First-principles data

[r2SCAN+U] Sr2TiNbO6 in P4/mmm: color coordinate L* = 25, CIELAB a* (+ red, − green) = -6, CIE b* = -20, CIELAB chroma = 21
[r2SCAN] Ta5Ge3C in P63/mcm: color coordinate L* = 78, CIELAB a* (+ red, − green) = -1, CIE b* = 5, CIELAB chroma = 5
[r2SCAN] Ca2GaSn2 in P4/mbm: color coordinate L* = 78, CIELAB a* (+ red, − green) = 0.00, CIE b* = 2, CIELAB chroma = 2
[r2SCAN] Sc8P3OS4 in R-3m: color coordinate L* = 51, CIELAB a* (+ red, − green) = 4, CIE b* = -10, CIELAB chroma = 10
[r2SCAN] YZnGe in P63/mmc: color coordinate L* = 77, CIELAB a* (+ red, − green) = 0.00, CIE b* = 3, CIELAB chroma = 3
[r2SCAN] Th2RuB10 in Pbam: color coordinate L* = 66, CIELAB a* (+ red, − green) = 4, CIE b* = -2, CIELAB chroma = 4
[r2SCAN] Hf2Zr3 in C2/c: color coordinate L* = 83, CIELAB a* (+ red, − green) = -2, CIE b* = 2, CIELAB chroma = 3
[r2SCAN] ZrIrIn2 in Cmcm: color coordinate L* = 80, CIELAB a* (+ red, − green) = 1, CIE b* = 5, CIELAB chroma = 5
[r2SCAN] Sc4Ga2O in I4/mmm: color coordinate L* = 75, CIELAB a* (+ red, − green) = 2, CIE b* = 3, CIELAB chroma = 4
[r2SCAN] La3Cu4Ge4 in Immm: color coordinate L* = 72, CIELAB a* (+ red, − green) = 0.00, CIE b* = 1, CIELAB chroma = 1
[r2SCAN+U] Zn3Cr3O8 in R-3m: color coordinate L* = 43, CIELAB a* (+ red, − green) = 1, CIE b* = -5, CIELAB chroma = 5
[r2SCAN] Mg4Rh5Ga in P4/mmm: color coordinate L* = 78, CIELAB a* (+ red, − green) = 0.00, CIE b* = 3, CIELAB chroma = 3
[r2SCAN] BaSrInGa in Amm2: color coordinate L* = 76, CIELAB a* (+ red, − green) = -3, CIE b* = 1, CIELAB chroma = 3
[r2SCAN] La2HfRh3As4 in P-4m2: color coordinate L* = 72, CIELAB a* (+ red, − green) = 2, CIE b* = 0.00, CIELAB chroma = 2
[r2SCAN] SrPd2InGe in P4/nmm: color coordinate L* = 85, CIELAB a* (+ red, − green) = -3, CIE b* = 21, CIELAB chroma = 21
[r2SCAN] Ni8Si2P in C2/m: color coordinate L* = 78, CIELAB a* (+ red, − green) = -1, CIE b* = 3, CIELAB chroma = 3
[r2SCAN] LaRh2Sn2 in P4/nmm: color coordinate L* = 75, CIELAB a* (+ red, − green) = -1, CIE b* = 4, CIELAB chroma = 4
[r2SCAN] BaMg2Sn2 in I4/mmm: color coordinate L* = 77, CIELAB a* (+ red, − green) = -1, CIE b* = 3, CIELAB chroma = 3
[r2SCAN+rVV10] Sr3La3ScTe8 in R-3m: color coordinate L* = 54, CIELAB a* (+ red, − green) = -3, CIE b* = -13, CIELAB chroma = 13
[r2SCAN] CoNi3Al4 in P4/mmm: color coordinate L* = 67, CIELAB a* (+ red, − green) = 8, CIE b* = -5, CIELAB chroma = 10
[r2SCAN] Ca2Ir3CuSn4 in P-4m2: color coordinate L* = 78, CIELAB a* (+ red, − green) = 2, CIE b* = 8, CIELAB chroma = 9
[r2SCAN] Zr2PtSi in Amm2: color coordinate L* = 77, CIELAB a* (+ red, − green) = -2, CIE b* = 6, CIELAB chroma = 6
[r2SCAN] Y3Cu2Ag3 in P-62m: color coordinate L* = 76, CIELAB a* (+ red, − green) = 3, CIE b* = 1, CIELAB chroma = 3
[r2SCAN] Sr3Zn2Si2 in C2/m: color coordinate L* = 71, CIELAB a* (+ red, − green) = 1, CIE b* = 1, CIELAB chroma = 1
[r2SCAN] CoIn2 in P4/mmm: color coordinate L* = 77, CIELAB a* (+ red, − green) = -1, CIE b* = 7, CIELAB chroma = 7
[r2SCAN] MoRu4Ga3 in I4/mmm: color coordinate L* = 79, CIELAB a* (+ red, − green) = -2, CIE b* = -2, CIELAB chroma = 3
[r2SCAN] La2Ir2In in P4/mbm: color coordinate L* = 80, CIELAB a* (+ red, − green) = 1, CIE b* = 2, CIELAB chroma = 2
[r2SCAN+rVV10] Ca5Ag2N2 in C2/m: color coordinate L* = 73, CIELAB a* (+ red, − green) = -3, CIE b* = 1, CIELAB chroma = 3
[r2SCAN] YCuZn2 in Cmcm: color coordinate L* = 79, CIELAB a* (+ red, − green) = 2, CIE b* = -3, CIELAB chroma = 4
[r2SCAN] LiPrGe2 in Pnma: color coordinate L* = 73, CIELAB a* (+ red, − green) = 1, CIE b* = -1, CIELAB chroma = 1
[r2SCAN] Y2Zn15Ga2 in R-3m: color coordinate L* = 84, CIELAB a* (+ red, − green) = 0.00, CIE b* = -5, CIELAB chroma = 5
[r2SCAN] Sr2Zn4InSi3 in P-4m2: color coordinate L* = 75, CIELAB a* (+ red, − green) = 1, CIE b* = -6, CIELAB chroma = 6